With r2SCAN+rVV10, we obtain for Ba₃Y₂O₆ (I4/mmm) a cell volume per atom of 18 Å3/atom.
Calculations on a (010)-oriented HoSbO₄ surface (P1̄) with r2SCAN meta-GGA yield an E_surf of 1.5 J m⁻².